crystal  symmetry  case  functional  electron affinity [eV]
lautite (CuAsS)  -  (100) facet, film thickness 11.3 Å  DFT (LDA)  4.37
magnesium germanium nitride(11-20)  P3m1  film thickness 8.0 Å  DFT (PBEsol)  4.17